## AmO2Rb (P6_3/mmc)
r2SCAN results
average volume per atom: 18 Å³ per atom

## La5SbSe4 (Immm)
r²SCAN+rVV10 results
volume-normalized absorption cross section of a small nanosphere in water (400–700 nm): 18 μm²/μm³
volume-normalized absorption cross section of a small nanosphere in water (700–1350 nm): 25 μm²/μm³

## NiAgSn6 (R-3), 119Sn Mössbauer spectrum
r2SCAN results
isomeric shift of Sn referred to CaSnO3 or SnO2: 2.51 mm/s
ΔEQ(Sn): 1.33 mm/s
Sn-site Vzz: -15.8 ×10²¹ V/m²
asymmetry parameter of the electric field gradient at Sn: 0.31

## AcLiN4Np2 (Cmcm)
r2SCAN results
electronic DOS at the Fermi energy: 0.099 per eV per atom

## AgBr5Pu (C2/c)
r²SCAN+rVV10 results
NV (300 K): 5.3e+20 cm^-3
spacing between the uppermost valence band and the next one of like spin: 0.00 eV
energy distance to the opposite-spin VBM: 0.09 eV

## Bi3In12Mg (P4/mmm)
r2SCAN results
In 5s partial density of states at the Fermi level per eV per In atom: 0.13
In 5p partial density of states at the Fermi level per eV per In atom: 0.29
Bi 6s partial density of states at the Fermi level per eV per Bi atom: 0.056
Bi 6p partial density of states at the Fermi level per eV per Bi atom: 0.48

## InSn5 (Cmmm)
r2SCAN results
Fermi-level DOS including spin-orbit effects: 0.54 per eV per atom

## Au2K2ORb2 (Immm)
r2SCAN results
computed min. direct gap: 1.18 eV
computed Eg (with SOC): 0.94 eV

## IrOPPa (P4/nmm)
r2SCAN results
Fermi-level DOS including spin-orbit effects: 0.56 per eV per atom

## H6LaNaSr (P3)
r²SCAN shifted to the HSE06 gap results
direct absorption edge (α = 1 μm⁻¹): 4.56 eV
computed absorption onset energy minus bandgap: 0.52 eV
direct absorption edge (α = 10 μm⁻¹): 4.68 eV
direct absorption coefficient at 589 nm: 0.00 per μm
ideal PCE at 0.5 μm absorber thickness (direct transitions only): 0.0 %

## C4H12Cl2PdS2 (P21/c)
r²SCAN+rVV10 results
shortest C–H distance: 1.09 Å
shortest C–S distance: 1.80 Å
shortest Pd–Cl distance: 2.31 Å

## AgCoF6Ru (P-31c)
r²SCAN+U results
Néel point: 7.1 K
TMF: 17 K
θCW: 9.9 K
magnon band width: 12 meV
maximum magnon velocity: 0.14 km/s
lowest magnon propagation speed: 0.04 km/s